DFT (PBEsol) run on Ta2O5 (Cmmm), +4.5% shear strain between [001] and [100] (remark: without LO-TO splitting) finished: highest optical phonon frequency at Γ = 855 cm-1
rVV10 run on Bi4Te3 (R-3m) (remark: without LO-TO splitting) finished: highest optical phonon frequency at Γ = 129 cm-1
r2SCAN meta-GGA run on Ba2MgIn3 (Cm), -0.75% biaxial strain in the (001) plane (remark: without LO-TO splitting) finished: highest optical phonon frequency at Γ = 217 cm-1
HSE06 hybrid DFT run on RbZnGaBr₆ (P312) (remark: without LO-TO splitting) finished: highest optical phonon frequency at Γ = 213 cm-1
PET-OMat-S (machine-learned potential) run on ordered PbS₀.₈Te₀.₂ (R3̄m), (112̄0) in-plane biaxial strain of +1% (remark: without LO-TO splitting) finished: highest optical phonon frequency at Γ = 221 cm-1
rigid-ion Morse (force field) run on NiSnO₃ (R3̄), -2.25% [112̄0] uniaxial strain, lateral dimensions fixed (remark: without LO-TO splitting) finished: highest optical phonon frequency at Γ = 779 cm-1
MACE-MPA-0 (machine-learned potential) run on Sc₂TiZn₃ (Cmmm) (remark: without LO-TO splitting) finished: highest optical phonon frequency at Γ = 216 cm-1
DFT (PBEsol) run on TiTa₄Mo (C2/m), ε_[100] = +0.75%, uniaxial (remark: without LO-TO splitting) finished: highest optical phonon frequency at Γ = 240 cm-1